First-principles data

| Formula | Symmetry | Case | Theory | Remark | Result |
|---|---|---|---|---|---|
| (001) ScNbGe surface | No. 129 | 22.1 Å thick film | HSE | - | theoretical E_gap 0.00 eV |
| (110) RbAlS2 surface | No. 40 | 10.5 Å thick film | N12 | doubtful: it includes the strain energy of another functional's geometry | surface energy γ 0.49 J m-2 |
| ScFeC2 | P4/nmm | (100) surface, 9.9 Å film | MGGAC | - | net spin moment 0.51 Bohr magnetons per atom |
| NbRu3Ni2Al4 | No. 38 | - | HSEsol | - | density of states N(E) averaged over approximately EF ± 0.4 eV 0.341 states/eV per atom |
| Li4ZnCdGe2S8 | No. 38 | - | PET-MAD-S 1.6 (machine-learned potential) | - | atomic volume 20.5 A^3/atom |
| Sc3Fe8Ga | No. 160 | Pt-on-Fe substitution (Pt_Fe) (site 2 of 4), 12.5% Pt-doped | OFR2 | - | density of states N(E) averaged over approximately EF ± 0.4 eV 0.767 states/eV per atom; DOS spin polarization near EF -16.08 %; net spin magnetisation per cell 11.66 Bohr magnetons; largest single-site spin moment (m_max) 1.920 Bohr magnetons |
| MoB | No. 15 | Au-on-Mo substitution (Au_Mo), 1 out of 14 | r²SCAN | - | cell length a 3.177 angstrom; b 8.510 angstrom; c lattice constant 3.082 angstrom; average nearest-neighbor distance at the 7-coordinate dopant site 2.428 angstrom; ΔV/V (per-atom volumes) 1.142 % |
| MgZnSSe | Pm | - | GGA-PBEsol | - | calculated density 3.707 g/cm3; mean NN distance 2.394 angstrom; cell length a 5.665 angstrom; b 3.980 angstrom; c lattice constant 7.974 angstrom; β angle of the conventional unit cell 90.02 ° |
| PdTe5 | No. 10 | Mn-on-Pd substitution (Mn_Pd), 1 out of 4 | r2SCAN+rVV10 | - | density of states N(E) averaged over approximately EF ± 0.4 eV 0.397 states/eV per atom; DOS spin polarization near EF 9.53 %; net spin magnetisation per cell 3.607 Bohr magnetons; largest single-site spin moment (m_max) 3.972 Bohr magnetons |
| BaO | - | (10-10)-oriented slab, thickness ~8 Å, Pb replacing the outermost Ba atoms | HISS+SOC | - | electron affinity 3.05 eV |
| (001) FeTeO3F surface | No. 14 | 18.5 Å thick film | GGA-PBEsol | not the ground state | net spin moment 0.81 Bohr magnetons per atom |
| Co2Pt | Pnma | - | DFT-LDA | - | density of states N(E) averaged over approximately EF ± 0.4 eV 1.214 states/eV per atom; DOS spin polarization near EF -46.87 %; largest single-site spin moment (m_max) 1.700 Bohr magnetons |
| Zn2OS | I-42d | - | r²SCAN | - | hole effective mass mh* harmonically averaged over directions 0.551 m_e |
| Ga3S4 | No. 141 | - | OFR2 | - | density of states N(E) averaged over approximately EF ± 0.4 eV 0.270 states/eV per atom |
| LiMnPO4 | No. 63 | neutral P vacancy (V_P), calculated in a cell of 28 atoms | mBEEF | not the ground state | net spin magnetisation per cell 15 Bohr magnetons; largest single-site spin moment (m_max) 3.652 Bohr magnetons |
| IrNi4 | - | (100)-oriented slab, approximately 8 Å thick, {310} in cubic notation, with platinum replacing the outermost nickel | HISS | - | density of states N(E) averaged over approximately EF ± 0.2 eV 0.218 states/eV per atom; DOS spin polarization near EF -1.42 %; largest single-site spin moment (m_max) 1.299 Bohr magnetons |
| Hf2NbSb | No. 123 | - | HSE | - | E_form -0.41 eV/atom |
| (11-20) LaSF surface | No. 187 | 4.1 Å thick film | r²SCAN | - | surface energy γ 0.60 J m-2 |
| Fe2Co3Ge | No. 164 | neutral Ge vacancy (V_Ge), calculated in a cell of 36 atoms | GGA-PBEsol | doubtful | density of states N(E) averaged over approximately EF ± 0.4 eV 0.798 states/eV per atom; DOS spin polarization near EF -47.93 %; net spin magnetisation per cell 58.78 Bohr magnetons |
| Ni3Se4O10Cl2 | No. 12 | neutral Se on the Cl site (Se_Cl), 38-atom simulation cell, with respect to the elemental phases | GGA-PBEsol | not the ground state | formation enthalpy 1.65 eV |
| BaIr4Ge6 | I-42m | (001) surface, 4.5 Å film | r²SCAN | - | mean NN distance 2.546 angstrom; film thickness (nucleus to nucleus) 3.780 angstrom; shortest interatomic distance 2.482 angstrom |
| La2Rh4NiAs3 | No. 21 | Au-on-Rh substitution (Au_Rh) (site 2 of 3), 1 out of 12 | r²SCAN | - | cell length a 6.104 angstrom; b 6.002 angstrom; c lattice constant 10.02 angstrom; average nearest-neighbor distance at the 4-coordinate dopant site 2.630 angstrom; ΔV/V (per-atom volumes) 1.418 % |
| (010) BaAg2Te2 surface | No. 62 | 6.9 Å thick film | mBEEF | doubtful: it includes the strain energy of another functional's geometry | surface energy γ 0.39 J m-2 |
| Sn3Ge4 | P-1 | neutral Sn interstitial, 28-atom cell | optPBE-vdW | - | density of states N(E) averaged over approximately EF ± 0.4 eV 0.155 states/eV per atom |
| AlPSSe3 | P1 | neutral S vacancy, 36-atom cell | HSE | - | theoretical maximum gap around the Fermi energy 2.426 eV; theoretical energy of the lowest unoccupied state relative to the highest occupied state 2.426 eV |
| HfTiC2 | - | (100) film, about 10 Å thick ({110} on the underlying cubic axes), with Nb for the outermost Ti | HISS | - | density of states N(E) averaged over approximately EF ± 0.2 eV 0.293 states/eV per atom |
| Rb2KTeH | No. 123 | Bi-on-Te substitution (Bi_Te), 1 out of 8 | optB86b-vdW | doubtful: differences from other cells or methods may come from unequal k-meshes, smearings or other settings | largest single-site spin moment (m_max) 0.325 Bohr magnetons |
| CuIrCl6 | C2/m | neutral Ir vacancy, 32-atom cell, from the pure elements | GGA-PBEsol | doubtful: it includes the strain energy of another functional's geometry | formation enthalpy 3.63 eV |
| Heusler ZrCu2In | - | - | vdW-DF-cx | - | theoretical E_gap 0.00 eV |
| (010) MgCdZn2Se4 surface | No. 8 | 10.3 Å thick film | HSE | - | surface energy γ 0.37 J m-2 |
| MgCu2SiSTe3 | No. 8 | - | r²SCAN | - | cell length a 8.414 angstrom; b 8.423 angstrom; c lattice constant 7.003 angstrom |
| CoNiSi | No. 62 | - | r²SCAN | - | elastic Debye temperature θD 535.6 K |